Simulation summary

W(110)/m-HfO2(010)/W(110) (+5.6 O/nm²), La on Hf's site (2.7 Å into the monoclinic HfO2(010) from the electrode's outer plane; nearest its centre are La at 0.0 Å, O at 2.2 Å and O at 2.4 Å) in a stack by PBEsol on r2SCAN geometries (remark: atoms' shifts narrowly missed their lab check; one small model of the interface; includes a wider rearrangement of the stack; atoms move off their sites) => defect-induced initial-state Hf 4f binding-energy shift averaged over 2 atoms 3.6 Å from the defect center -0.11 eV, initial-state O 1s BE with the defect minus that without it, for one atom 3.6 Å from the defect center -0.17 eV, initial-state Hf 4f BE with the defect minus that without it, for one atom 3.7 Å from the defect center -0.17 eV
HCl(ads) on (Al,Co)-terminated CoAl(110) with H preadsorbed at 6.6 nm⁻², 0.91 nm² cell by r2SCAN+rVV10//rev-vdW-DF2 (remark: the same calculation in rev-vdW-DF2 missed its lab check on clean surfaces; the slab's lower magnetic state isn't used) => adsorption energy E_ads (negative = bound) -0.28 eV, change in adsorbate binding energy from the clean surface (positive = weakened, negative = strengthened) -0.02 eV
the aqueous cleavage of the Si-C bond of SiF3-CH3 (a cluster model of a low-k organosilicate) by water, 1 further explicit water, in pure water, associative path by r2SCAN-D4/SMD//B3LYP-D4 (remark: this method missed its lab check; the change with temperature is unreliable) => log10 of the pseudo-first-order Eyring rate constant per bond in s⁻¹ at 80 °C in pure water -9.7, log10 of the pseudo-first-order Eyring rate constant per bond in s⁻¹ at 160 °C in pure water -7.0
the reaction CH3CH2I* → C2H5* + I* on Mo(110) precovered with 2.3 (EtCp) per nm², 1.75 nm² cell by r2SCAN+rVV10//rev-vdW-DF2 (remark: the same calculation in rev-vdW-DF2 missed its lab check on clean surfaces' barriers; the barrier may be too high, as the path starts above the reactants' lowest state; the barrier may be too low, as DFT didn't follow the whole path; any barrier to entering the layer is left out) => TS energy vs. gas-phase reactant -0.62 eV
InMe3 adsorbed on α-quartz SiO2(0001) with 9.7 F per nm², coverage 0.70 per nm², intact by r2SCAN+rVV10 (remark: not checked against measurements) => adsorption energy (negative if bound) -0.48 eV
gallium zinc oxide (amorphous, 1 Ga per 5 Zn), O atom (bonded to 1 Ga and 3 Zn; 3.45 Å from the defect) at an O vacancy holding two H (charge 0; as two H on metals; the missing O was bonded to 4 Zn; nearest metals Zn at 2.0 Å, Zn at 2.1 Å, Zn at 2.4 Å, Zn at 2.8 Å and Zn at 2.9 Å) by LAK on r2SCAN geometries (remark: such values missed their lab check; a learned potential made the glass; includes a lasting rearrangement of the glass) => ¹⁷O quadrupolar coupling constant C_Q -3.12 MHz
Si(100)-(2×1):Cl with one Cl on each dimer atom, etch step (*Si)2CCl2 + Cl(g) → (*Si)CCl3 + *Si• (Cl• breaking the C-Si back bond, from the C side; once the site has reacted with 1 Cl2; C in place of the reacting Si atom), 1.18 nm² cell by r2SCAN+rVV10 (remark: includes the strain of a crowded layer; other bonds change too; without the halogen atom's spin-orbit coupling) => zero-point vibrational energy correction to the reaction energy, separated reactants to product 0.04 eV
the transition state of the gas-phase protolysis Ti(OH)3I + H2O → Ti(OH)4 + HI, singlet path by ωB97X-D3(BJ) => interatomic distance R(H-I) of the incipient bond 1.77 angstrom, Mayer bond order of the developing hydrogen–iodine bond 0.71
Co [P63/mmc], free-standing 1.19 nm diameter [10-10] nanowire, 46 atoms per repeat by r2SCAN on rescaled PBEsol geometries (remark: a lower magnetic state may have been missed) => largest local magnetic moment on any atom 2.08 μB, lowest site magnetic moment (largest moment taken as positive) 1.75 μB, signed sum of atomic magnetic moments in the 46-atom cell 86.48 μB
Si-rich a-SiN:H with 13 at.% H (Si52N56H16 model), reaction Si-Si + NH3 → Si-NH2 + H-Si of one molecule with one Si-Si bond, at one 2.37 Å bond picked for a low product, with the attacked Si bonded to 3 N and 1 Si, and the leaving Si to 3 N and 1 Si at angles of 98°, 98° and 117° to the bond by r2SCAN+rVV10 (remark: the glass is a bond-switching model; other bonds change too) => zero-point vibrational energy correction for the pre-reactive complex with respect to the separated molecule and glass 0.18 eV, ZPE(TS) − ZPE(free gas) − ZPE(empty glass) 0.02 eV
lone Mn adatom on 1.5% biaxially compressed Au(111) by RPBE (remark: not checked against measurements) => lowest hopping diffusion barrier 0.048 eV, surface exchange barrier 0.304 eV
HfO4Zr [Pc, #7], F(O) center, polar orthorhombic phase, Hf and Zr in alternate (001) planes, charge 0, at a 3-fold site of O, C1 symmetry, atom: the defect's F, with 2 Zr, 1 Hf and 3 O as neighbours by r2SCAN => largest principal self-force constant with all other atoms frozen 12.2 eV/Å², on-site force constant along the intermediate principal axis (all other atoms fixed) 7.28 eV/Å², on-site force constant along the softest direction (all other atoms fixed) 3.58 eV/Å²
TS of the protolysis SiHCl(NH2)2(g) + NH3(g) → SiH(NH2)3(g) + HCl(g), singlet path, step 1 of 2 by ωB97X-D3(BJ) => magnitude of ν_imag 102 cm⁻¹, Hirshfeld partial charge summed over the first reactant's atoms -0.33 e
Mo(PF3)6* splitting into Mo(PF3)5* and PF3* on the (112) facet of tetragonal MoSi2, Si-terminated, with 3.6 I per nm² preadsorbed, 1.65 nm² cell by r2SCAN+rVV10//rev-vdW-DF2 (remark: the same calculation in rev-vdW-DF2 missed its lab check on clean surfaces' barriers; the surface itself rearranges; only an estimate, as no saddle converged) => ETS − EIS, with the adsorbed reactant as initial state 2.94 eV, TS energy vs. gas-phase reactant 2.20 eV, transition-state destabilisation relative to the clean surface, both energies referenced to the gas (positive = less stable) 1.37 eV
wurtzite GaN [P6_3mc, #186], Cd(Ga)-Mg(Ga) complex, charge 0, spin 1, about Cs symmetry, nucleus: Ga with 4 N at 1.92 to 1.94 Å, 1.92 Å from the atom with the most spin, mean of 2 alike by PBEsol on HSE06 geometries (remark: the isotropic part lacks core polarization) => ⁶⁹Ga isotropic hyperfine coupling -35.2 MHz, Ga-69 dipolar hyperfine constant A_dip (A∥ = A_iso + 2A_dip) -0.86 MHz
anatase (O2Ti), diffusion of interstitial bromine, path: the lowest for long-range travel, charge +1 by HSE06 (remark: not checked against measurements) => lowest principal value of the elastic dipole difference, saddle point minus orientation-averaged ground state (positive = expansive) -8.0 eV, intermediate principal value of the saddle-point elastic dipole tensor relative to the orientation-averaged ground state (positive = expansive) 0.9 eV, max. principal value of the migration dipole tensor, transition state minus orientational average of the ground state (> 0 for expansion) 18.8 eV